Calculated properties

[r2SCAN+rVV10] LiSr2CoH6 (space group Fm-3m), no spin: E_f = -0.49 eV/atom
[LDA] Nb2CP MAX phase: absorption length at 30.4 nm (TDDFT) = 8.2 nm, absorption length at 58.4 nm (TDDFT) = 10.0 nm, reflectivity at 30.4 nm (TDDFT) = 3.01 %, reflectivity at 58.4 nm (TDDFT) = 28.7 %
[PBEsol] CaSn (space group Cmmm): E_f = -0.68 eV/atom [measured: CaSn (Cmcm): formation enthalpy -38 kcal/mol (298 K)]
[r2SCAN+rVV10] NH4Cl phase III: density ρ = 1.62 g/cm^3, formation energy with respect to competing phases = -92 meV per atom, cohesive energy (E_coh) = 3.28 eV/atom [measured: NH4Cl (sal ammoniac, Pm-3m): density 1.5 g/cm³; NH4Cl (solid, Pm-3m): cohesive energy 1779.4 kJ/mol, or 3.0737 eV per atom (298 K)]
[r²SCAN] KNaNb2O6 (space group R3): ω_max(Γ) without LO-TO splitting = 921 cm^-1, phonon frequency ω of the strongest Raman-active mode with 120 < ω < 400 cm⁻¹ = 227 cm^-1, scattering efficiency S of the strongest band at Raman shifts from 120 to 400 cm⁻¹ = 2791.7 10⁻⁹ per cm and steradian, total Raman dS/dΩ (non-LO modes, 120–400 cm⁻¹) = 6078.3 10⁻⁹ per cm and steradian, peak area of the strongest Raman mode in the 120–400 cm⁻¹ region normalized to the area of the entire spectrum = 31 %
[G0W0@r2SCAN (with r2SCAN's spin-orbit coupling added)] Ca5Sb2O2 (space group P4/mmm): computed minimum direct band gap (G0W0+SOC) = 1.93 eV, computed difference between the direct and fundamental band gaps (G0W0+SOC) = 0.00 eV
[r2SCAN, for the best-conducting or the mean polarisation] NaPb3 (space group Pm-3m): lowest plasmon energy for the most conductive or the average polarisation = 12.19 eV
[HSE06] AgBi5Te8 (space group C2/m): computed band gap Eg = 0.29 eV